Computed values

We ran r2SCAN + T-matrix and Boltzmann transport on Ni substituting for Ga in wurtzite GaN (neutral, 3 unpaired electrons, 1e20 defects/cm³) (remark: this method missed its lab check; leaves out scattering by the defect's spin or reorientation) and found that its defect contribution to the mean phonon scattering rate at 1 THz is 0.0057 ns⁻¹, its defect contribution to the mean phonon scattering rate at 1.5 THz is 0.031 ns⁻¹, its defect contribution to the mean phonon scattering rate at 2 THz is 0.10 ns⁻¹, its defect contribution to the mean phonon scattering rate at 3 THz is 0.60 ns⁻¹, its defect contribution to the mean phonon scattering rate at 4 THz is 2.4 ns⁻¹ and its defect contribution to the mean phonon scattering rate at 6 THz is 5.9 ns⁻¹.
We ran r2SCAN + T-matrix and Boltzmann transport on P on Zn's site in wurtzite ZnO (P63mc) (charge +3, no free-carrier scattering, 1e20 defects/cm³) (remark: this method missed its lab check on dopants that give free carriers; the defect's scattering is probably a little low; the longest shear waves are probably too slow) and found that its defect contribution to the mean phonon scattering rate at 0.5 THz is 0.079 ns⁻¹ and its defect contribution to the mean phonon scattering rate at 1 THz is 1.1 ns⁻¹.